Simulation summary

At the DFT (r2SCAN) level, a configurationally random alloy of Au0.238Pt0.762Al2 in Fm-3m, cubic shows an enthalpy of formation of -0.85 eV per atom. According to r2SCAN with HSE06 band edges, an aluminum-on-tin substitution in BiSnSbO6 in P312, trigonal (Δμ at the growth limit of lowest defect ΔHf) (remark: further charges may be stable) has a formation energy E_f of the defect with charge +1 for a Fermi level at the top of the valence band of 2.38 eV, a formation energy E_f of the defect with charge 0 for a Fermi level at the top of the valence band of 1.44 eV and a formation energy E_f of the defect with charge -1 for a Fermi level at the top of the valence band of 1.70 eV. At the DFT (r2SCAN) level, SrEr2O4(100) in Pnma, orthorhombic (terminated by a half-occupied layer of Sr over O, from the bulk band edges) (remark: 4f levels left out) shows an IP of 3.73 eV. At the DFT (r2SCAN) level, a tungsten-on-indium substitution paired with a tin-on-gallium substitution in InGaZnO4 in P2/m, monoclinic (alloy in an ordered configuration) (remark: Sn_Ga–W_In(+3) can rearrange into a lower defect) shows an E_bind for Sn(Ga)^+ + W(In)^2+ ⇌ (Sn(Ga)–W(In))^3+ (positive means attraction) of -0.55 eV. At the r2SCAN+rVV10 level, ordered SrSe0.5S0.5(100) in P4/mmm, tetragonal (terminated by a half-occupied layer of SrS over SrSe, from the bulk band edges) shows an IP of 4.66 eV. At the hybrid DFT (HSE06) level, the (001) surface of Ca2PtRhO6 in C2/m (ending in CaO over O, from the bulk band edges) shows an IP of 4.77 eV. According to r2SCAN with HSE06 band edges, an aluminum self-interstitial in alpha-AgAlO2 (remark: further charges may be stable) has a trap level Et − Ev (3+/2+) of 0.65 eV, a trap depth Ec − Et (3+/2+) of 2.16 eV, a trap level Et − Ev (2+/+) of 1.15 eV and a trap depth Ec − Et (2+/+) of 1.65 eV. According to r2SCAN with HSE06 band edges, a selenium vacancy in Cu2AlBSe4 in I-4, tetragonal has a zero-phonon transition energy for electron capture by the q = 0 defect of 1.34 eV, a relaxation energy for electron capture in charge state 0 of 0.22 eV, an average vibrational quantum for electron capture by a centre of charge 0 of 35 meV, a lower limit of the Huang-Rhys parameter for electron capture at q = 0 of 6.3, a classical energy barrier to non-radiative electron capture by the defect in charge state 0 of 1.40 eV and an emission peak energy for radiative electron capture in charge state 0 of 1.12 eV. At the DFT (r2SCAN) level, B2 HfRu(100) (terminated by a half-occupied layer of Ru over Hf) shows an E_vac − EF of 3.24 eV. At the hybrid DFT (HSE06) level, the (1-11) surface of CaMn4Si5O15 in P-1 (ending in O over Mn (out of MnSiO2), O (out of MnO), Mn (out of MnO), SiO2 (out of MnSiO2), O and O, from the bulk band edges) shows an electron affinity χ of 1.77 eV. At the DFT (r2SCAN) level, the (10-11) surface of LiSrP in P63/mmc (ending in half a plane of Sr over Li) shows a calculated surface band gap of 1.29 eV. According to DFT (r2SCAN), a configurationally random alloy of BaIr0.75Rh0.25In2 in Cmcm, orthorhombic has a mean atomic volume of 26.3 Å3/atom. At the PBE0 level, Ga on Hf's site next to Sr on Hf's site in HfZrO4 in Pc (an ordered alloy) (remark: the host may rearrange around Ga_Hf–Sr_Hf(-1)) shows a trap level Et − Ev (-/3-) of 2.20 eV. At the r2SCAN+rVV10 level, the (001) surface of BaTb2S4 in Pnma (ending in S over BaS) (remark: 4f levels left out) shows a height of occupied surface states above the valence-band maximum (VBM) of 0.13 eV and a mean in-plane tensile surface stress of 0.4 N/m. According to DFT (r2SCAN), a self-trapped hole (STH) in CaSnF6 in R-3, rhombohedral has an energy gain of the trapped state over the delocalized state of 1.93 eV, an energy level above the valence band maximum of 4.43 eV, a strain energy of the distorted lattice of 2.50 eV and a barrier height for site-to-site hopping of 0.37 eV. According to r2SCAN+rVV10, K2MgCl4(101) in I4/mmm, tetragonal (terminated by a half-occupied layer of Cl over K, from the bulk band edges) has an IP of 6.90 eV. At the DFT (r2SCAN) level, Li2Sn5(100) in P4/mbm, tetragonal (terminated by a half-occupied layer of Sn over Sn and Li) shows an E_vac − EF of 4.14 eV. At the r2SCAN+rVV10 with HSE06 band edges level, a phosphorus-on-arsenic substitution in Sr3SnAs4 in Pnma, orthorhombic (Wyckoff position 4c at (0.18, 0.25, 0.79), growth conditions giving the defect its lowest formation energy) shows a formation energy E_f of the defect with charge 0 for a Fermi level at the top of the valence band of 0.03 eV. According to DFT (r2SCAN), CoPd2Pt2(103) in I4/mmm, tetragonal (terminated by Pd over Pt) has an E_vac − EF of 5.05 eV. According to r2SCAN with HSE06 band edges, a phosphorus-on-selenium substitution in BaB2Se6 in Cmce, orthorhombic (Wyckoff position 16g (0.21, 0.19, 0.59)) has a zero-phonon transition energy for electron capture by the q = 0 defect of 1.57 eV, a relaxation energy for electron capture in charge state 0 of 0.60 eV, an average vibrational quantum for electron capture by a centre of charge 0 of 29 meV, a classical energy barrier to non-radiative electron capture by the defect in charge state 0 of 0.39 eV, an emission peak energy for radiative electron capture in charge state 0 of 0.96 eV and a free-to-bound emission linewidth at 300 K (electron capture in charge state 0) of 0.44 eV. At the r2SCAN+rVV10 with HSE06 band edges level, antisite actinium on the rubidium sublattice in Rb3Ac2BiS6 in C2/m, monoclinic (Wyckoff position 4g (0, 0.33, 0)) (remark: further charges may be stable) shows a number of unpaired electrons per defect of charge +2 of 0.00, a number of unpaired electrons per defect of charge +1 of 1 and a number of unpaired electrons per defect of charge 0 of 0.00. According to hybrid DFT (HSE06), Ba2GeAs2(001) in P21/c, monoclinic (terminated by Ge over Ba, from the bulk band edges) has an IP of 3.32 eV. According to DFT (r2SCAN), a neutral Cu vacancy in Sr8Cu3In4N5 in Immm (site 2a at 0 0 0, Cu-rich) has a formation energy without structural relaxation of 1.18 eV and a total moment difference (final − initial) of 0.0 Bohr magnetons. At the DFT (r2SCAN) level, L21 Co2VGa(111) (terminated by Co over Ga) shows an E_vac − EF of 3.83 eV.